* Cu2 Mg1 Si2 Sr1 (C2/m, no. 12): r2SCAN density of states within about 0.4 eV of the Fermi level 0.385 states/eV per atom
* Ti2CAs (P63/mmc), Al substituting for As, 25% Al: AM05 density of states within about 0.4 eV of the Fermi level 0.501 states/eV per atom
* ordered Ti5Si0.5Ge0.5 (C2/m, no. 12): SCAN+rVV10 density of states within about 0.4 eV of the Fermi level 1.168 states/eV per atom
* Te2 V1 (P-6m2, no. 187): LDA density of states within about 0.4 eV of the Fermi level 0.671 states/eV per atom, spin polarisation near the Fermi level -18.31 %, largest spin moment on one atom 0.830 μB
* B4 In1 Sb5 (Cm, no. 8), neutral V_B (site 1 of 2), cell size N_atoms = 30: PBEsol density of states within about 0.4 eV of the Fermi level 0.168 states/eV per atom
* Al1 Cu1 Pt2 (P4/mmm, no. 123), Mn_Al, 1 out of 8: r2SCAN density of states within about 0.4 eV of the Fermi level 0.224 states/eV per atom, spin polarisation near the Fermi level 5.20 %, net spin moment of the cell 4.675 μB, largest spin moment on one atom 4.172 μB
* Ag3 In5 Sn1 (Cm, no. 8), neutral V_Ag (next to 2 Ag, 6 In and 2 Sn), cell size N_atoms = 27: HSE06 density of states within about 0.4 eV of the Fermi level 0.360 states/eV per atom
* Pb2CdSnTe4 (P4mm): r²SCAN+SOC density of states within about 0.4 eV of the Fermi level 0.133 states/eV per atom
* Cu3 Ga4 Ge1 Sr2 (P-4m2, no. 115): LDA density of states within about 0.4 eV of the Fermi level 0.401 states/eV per atom
* Ba2 Co4 La2 O11 (Pmmm, no. 47): HSE06 density of states within about 0.4 eV of the Fermi level 0.100 states/eV per atom, spin polarisation near the Fermi level 47.30 %, largest spin moment on one atom 2.601 μB
* La3Ir7Rh2 (C2/m): r2SCAN density of states within about 0.4 eV of the Fermi level 0.822 states/eV per atom
* In1 Sc1 Zn1 (P6_3mc, no. 186), neutral V_Sc, cell size N_atoms = 36: vdW-DF2 density of states within about 0.4 eV of the Fermi level 0.507 states/eV per atom